First-principles data

gas-phase electron-impact dissociative ionization C₂H₅I + e⁻ → CH₃⁺ + CH₂I + 2e⁻, parent molecule: iodoethane by PBE0-D3(BJ)//ωB97X-D3(BJ) → thermochemical threshold at 0 K 13.71 eV